Calculated properties

Compound & Space group & System & Functional & Result \\
\hline
Ca2ZnNi2 & Immm & - & r²SCAN & D(E) averaged from about 0.2 eV below to about 0.2 eV above E$_{F}$ 0.497 states/eV per atom \\
monoclinic HfSn$_{2}$Se$_{5}$Te & Cm, monoclinic & using the HfPt$_{2}$Se$_{5}$Te cell parameters & optB86b-vdW & D(E) averaged from about 0.2 eV below to about 0.2 eV above E$_{F}$ 0.153 states/eV per atom \\
cubic Y$_{3}$Al & Pm$\bar{3}$m, cubic & - & AM05 & D(E) averaged from about 0.2 eV below to about 0.2 eV above E$_{F}$ 1.194 states/eV per atom; Fermi-surface average of v$_{F}$ 3.040 10⁵ m/s \\
tetragonal Sb$_{4}$AlN$_{5}$ & I$\bar{4}$m2, tetragonal & - & GGA-PBEsol & D(E) averaged from about 0.2 eV below to about 0.2 eV above E$_{F}$ 0.308 states/eV per atom \\
monoclinic CuSn$_{2}$ & C2/m, monoclinic & using the AgSn$_{2}$ cell parameters & HSE & D(E) averaged from about 0.2 eV below to about 0.2 eV above E$_{F}$ 0.379 states/eV per atom \\
tetragonal RuRh$_{4}$Ga$_{5}$ & P4/mmm, tetragonal & - & HSE & D(E) averaged from about 0.2 eV below to about 0.2 eV above E$_{F}$ 0.186 states/eV per atom; Hill shear modulus 96.14 GPa; Young's modulus (Voigt–Reuss–Hill average) 251.1 GPa; elastic modulus C$_{11}$ 347.2 GPa; elastic modulus C$_{12}$ 157.8 GPa; elastic modulus C$_{13}$ 142.4 GPa \\
tetragonal Ti$_{6}$Al$_{2}$C & P4/mmm, tetragonal & - & HSE & D(E) averaged from about 0.2 eV below to about 0.2 eV above E$_{F}$ 0.620 states/eV per atom; Hill shear modulus 92.65 GPa; Young's modulus (Voigt–Reuss–Hill average) 228.9 GPa; elastic modulus C$_{11}$ 270.4 GPa; elastic modulus C$_{12}$ 85.09 GPa; elastic modulus C$_{13}$ 94.56 GPa \\
SbBPAs & Pmm2 & - & MS-PBEl & D(E) averaged from about 0.2 eV below to about 0.2 eV above E$_{F}$ 0.180 states/eV per atom; Fermi-surface average of v$_{F}$ 8.642 10⁵ m/s \\